Computed values

LaRhPdSnAs [P4/nmm, tetragonal] by DFT-r2SCAN -> spectral width of the indefinite-permittivity range 0.00 eV, interband ε2 averaged over 800–2500 nm 27
RbTl2PaF8 [I-4m2] by DFT-r2SCAN -> conduction-band density-of-states effective mass 44 m₀, CB effective density of states at 300 K 7.4e+21 cm^-3, energy separation to the next conduction band 0.00 eV, valence-band hole effective mass 3.9 m₀, hole DOS effective mass 9.4 m₀, NV (300 K) 7.2e+20 cm^-3